First-principles data

- V_N at a (21-30) 180° domain wall in wurtzite AlN, IDB* structure, kink-kink separation 2.5 cells, kink-mediated wall motion using the existing kinks, defect charge state q = +1, areal density 1/(123 Å²) on the wall: r2SCAN on r2SCAN+rVV10 geometries (remark: not checked against measurements) barrier for the same area of wall without the defect 1.519 eV
- B in place of Al at the 180° domain wall on (10-10) in wurtzite AlN, the zigzag inversion boundary IDB*, at +4% biaxial strain across the polar axis, charge 0, one defect per 94 Å² of wall, wall moving held flat: r2SCAN+rVV10 (remark: not checked against measurements) barrier for the same area of wall without the defect 2.007 eV
- substitutional Li on the Zn site at the 180° domain wall lying in the (11-20) plane of wurtzite ZnO, armchair 180° wall, charge state -1, A = 116 Å² per defect, wall moved as a whole and held flat: LDA on r2SCAN+rVV10 geometries (remark: not checked against measurements) barrier for the same area of wall without the defect 1.039 eV
- polar orthorhombic Pca2₁ ZrO$_2$ with Al on an Zr site paired with a vacant O site at the 180° domain wall on (010), wall: locally Pbca with tetragonal pattern reversed and polar layers in register, charge: +1, defect positions: (0, 0, 0) and (0.25, -0.25, 0.25) in nonpolar parent cell, site: O (CN 3), wall area per complex: 54 Å², wall motion: O crosses cation plane: r2SCAN on r2SCAN+rVV10 geometries (remark: not checked against measurements) barrier for the same area of wall without the defect 0.688 eV
- substitutional Al on the Zn site at the 180° domain wall lying in the (11-20) plane of wurtzite ZnO, armchair 180° wall, charge state +1, A = 116 Å² per defect, wall moved as a whole and held flat: r2SCAN on r2SCAN+rVV10 geometries (remark: not checked against measurements) barrier for the same area of wall without the defect 0.966 eV
- C dopant on the O site at the 180° (010) domain wall in orthorhombic Pca2_1 Hf$_{0.5}$Zr$_{0.5}$O$_2$, wall: locally Pbca with tetragonal pattern reversed and polar layers in register, cation order: alternating planes along c, charge: -2, defect position: (0.25, 0.75, 0.25) in nonpolar parent cell, site: O (CN 3), wall area per defect: 53 Å², wall motion: O crosses cation plane: HSE06 on r2SCAN+rVV10 geometries (remark: not checked against measurements) barrier for the same area of wall without the defect 0.849 eV
- Gd in place of Hf at the 180° domain wall on (100) in polar orthorhombic (Pca21) HfO2, with the tetragonal pattern kept and the polar layers in register, charge -1, defect at (0.5, 0, 0.5) of the non-polar parent's cell, one defect per 51 Å² of wall, wall moving with oxygen staying in its cation tetrahedron: r2SCAN+rVV10 (remark: not checked against measurements; depends on the cell's width) barrier for the same area of wall without the defect 0.308 eV
- N dopant on the O site at the 180° (010) domain wall in orthorhombic Pca2_1 Hf$_{0.5}$Zr$_{0.5}$O$_2$, with the tetragonal pattern kept and the polar layers in register, cations ordered in planes that alternate along c, at -2% biaxial strain across the polar axis, charge -1, defect at (0.25, 0.75, 0.25) of the non-polar parent's cell, 3-fold O site, one defect per 53 Å² of wall, wall moving with oxygen staying in its cation tetrahedron: r2SCAN on r2SCAN+rVV10 geometries (remark: not checked against measurements) barrier for the same area of wall without the defect 0.078 eV
- substitutional H on the N site at the 180° domain wall lying in the (10-10) plane of wurtzite AlN, zigzag-type IDB*, defect charge state +2, defect coverage of one per 93 Å² of wall, planar wall displacement: r2SCAN+rVV10 (remark: not checked against measurements) barrier for the same area of wall without the defect 3.109 eV
- Ge in place of Al at the 180° domain wall on (10-10) in wurtzite AlN, the zigzag inversion boundary IDB*, charge +1, one defect per 185 Å² of wall, wall moving held flat: r2SCAN on r2SCAN+rVV10 geometries (remark: not checked against measurements) barrier for the same area of wall without the defect 6.017 eV
- Sm dopant on the Hf site at the 180° (010) domain wall in orthorhombic Pca2_1 Hf$_{0.5}$Zr$_{0.5}$O$_2$, sign change of the tetragonal order parameter at a locally Pbca wall, polar sheets in register, layer-by-layer cation order along c, charge -1 defect at (x, y, z) = (0, 0, 0) of the nonpolar parent cell, one every 53 Å² of wall, O crosses the metal plane during wall migration: HSE06 on r2SCAN+rVV10 geometries (remark: not checked against measurements) barrier for the same area of wall without the defect 0.849 eV
- polar orthorhombic Pca2₁ ZrO$_2$ with Y on an Zr site paired with a vacant O site at the 180° domain wall on (100), with the tetragonal pattern reversed and the polar layers in register, charge +1, defect at (0, 0, 0) and (0.25, -0.25, 0.25) of the non-polar parent's cell, 3-fold O site, one defect per 51 Å² of wall, wall moving with oxygen crossing the cation plane: LDA on r2SCAN+rVV10 geometries (remark: not checked against measurements) barrier for the same area of wall without the defect 0.103 eV
- polar orthorhombic Pca2₁ Hf$_{0.5}$Zr$_{0.5}$O$_2$ with Al on an Hf site paired with a vacant O site at the 180° domain wall on (100), with the tetragonal pattern reversed and the polar layers in register, cations ordered in planes that alternate along c, charge +1, defect at (0, 0, 0) and (-0.25, -0.25, 0.25) of the non-polar parent's cell, 3-fold O site, one defect per 51 Å² of wall, wall moving with oxygen crossing the cation plane: r2SCAN+rVV10 (remark: not checked against measurements) barrier for the same area of wall without the defect 0.112 eV
- Gd dopant on the Hf site at the 180° (110) domain wall in orthorhombic Pca2_1 Hf$_{0.5}$Zr$_{0.5}$O$_2$, with the tetragonal pattern reversed and the polar layers in register, cations ordered in planes that alternate along c, charge -1, defect at (0.5, 0.5, 0) of the non-polar parent's cell, one defect per 74 Å² of wall, wall moving with oxygen crossing the cation plane: r2SCAN on r2SCAN+rVV10 geometries (remark: not checked against measurements; depends on the cell's width) barrier for the same area of wall without the defect 0.262 eV
- Al dopant on the Hf site at the 180° (100) domain wall in orthorhombic Pca2_1 HfO$_2$, tetragonal mode preserved across the wall, polar layers in registry, charge state -1, defect at (0, 0, 0) in the nonpolar parent cell, one defect per 51 Å² of wall, wall motion with O remaining inside its cation tetrahedron: HSE06 on r2SCAN+rVV10 geometries (remark: not checked against measurements; depends on the cell's width) barrier for the same area of wall without the defect 0.337 eV
- Ba dopant on the Hf site at the 180° (010) domain wall in orthorhombic Pca2_1 Hf$_{0.5}$Zr$_{0.5}$O$_2$, sign change of the tetragonal order parameter at a locally Pbca wall, polar sheets in register, layer-by-layer cation order along c, charge -2 defect at (x, y, z) = (0, 0, 0) of the nonpolar parent cell, one every 53 Å² of wall, O crosses the metal plane during wall migration: HSE06 on r2SCAN+rVV10 geometries (remark: not checked against measurements) barrier for the same area of wall without the defect 0.849 eV